At the HSE06 level, Pt on Si's site next to Sb on Si's site in diamond cubic Si in Fd-3m (charge 0, spin 1/2, about Cs symmetry, nucleus: Sb with 3 Si at 2.52 to 2.53 Å and 1 Pt at 2.55 Å, part of the defect, 2.55 Å from the atom with the most spin) shows a quadrupole coupling eQVzz/h of ¹²¹Sb of 311 MHz, a field-gradient asymmetry η of 0.04, a net spin on the atom (in its Voronoi cell) of 0.014 electrons, a net s spin on the atom (in its PAW sphere) of -0.002 electrons, a net p spin on the atom (in its PAW sphere) of -0.004 electrons and a net d spin on the atom (in its PAW sphere) of 0.007 electrons.